At the r2SCAN on HSE06 geometries level, As on N's site next to Fe on Ga's site in wurtzite GaN (space group P63mc) (charge +2, spin 5/2, about Cs symmetry, nucleus: Ga with 4 N at 1.93 to 1.96 Å, 3.29 Å from the atom with the most spin, mean of 2 alike) (remark: a state with opposed spins is lower; not HSE06's ground state; not a gapped ground state in this method) shows a ⁶⁹Ga nuclear quadrupole coupling eQV_zz/h of -7.91 MHz and a net spin within the atom's Voronoi cell of 0.011 electrons.